TaNbW2Si8 (No. 65), Cmmm order with 100% unlike pairs
functional: DFT (PBE)
remark: doubtful: it includes the strain energy of another functional's geometry
total energy with respect to the Cmm2 configuration with 50% unlike-atom pairs: -0.077 meV atom⁻¹